Task: estimate the r2SCAN result for the tetragonal InSe3Y4(100) surface [I4/mmm, no. 139] (14.5 Å thick).
Answer: work function 3.21 eV